Within PBEsol on HSE06 geometries, Ti(Hf) in hafnia in Pca2_1 (charge -1, spin 1/2, about C1 symmetry, nucleus: Hf with 7 O at 2.05 to 2.27 Å, 3.54 Å from the atom with the most spin) (remark: hardly checked against measurements for such a metal; the electron may be partly the host's own; the isotropic part lacks core polarization) is found to have an A_iso(¹⁷⁷Hf) of 5.78 MHz and an axial part (A∥ − A_iso)/2 of the ¹⁷⁷Hf hyperfine tensor of 0.21 MHz. Within DFT-HSE06, the (F(O) + La(Hf)) complex in ordered Hf0.5Zr0.5O2 in Pc (polar orthorhombic phase, Hf and Zr in alternate (001) planes, charge -1, spin 1/2, on the O site with 1 Hf and 2 Zr at a mean 2.11 Å, about C1 symmetry, nucleus: Hf with 7 O at 2.05 to 2.25 Å, 3.21 Å from the atom with the most spin) (remark: hardly checked against measurements for such a metal; the isotropic part lacks core polarization) is found to have an A_iso(¹⁷⁷Hf) of -7.26 MHz and an axial part (A∥ − A_iso)/2 of the ¹⁷⁷Hf hyperfine tensor of 3.74 MHz.